Simulation summary

When Zr(NMe2)4 adsorbed on amorphous HfO2 with 6.7 OH per nm² (0.84 intact molecules per nm²) is calculated with r2SCAN+rVV10 (remark: one small patch, and a learned potential made the glass; at best metastable, as a reacted form is lower in r2SCAN+rVV10; a bond of the surface opens), the shortest bond from adsorbate N to surface Hf is 2.32 Å, the shortest bond from adsorbate Zr to surface O is 2.17 Å, the shortest hydrogen bond (O-H···N, from the surface's H to the acceptor) is 1.90 Å, the largest change in Zr-N bond length on adsorption is 0.233 Å and the largest change in C-N bond length on adsorption is 0.023 Å.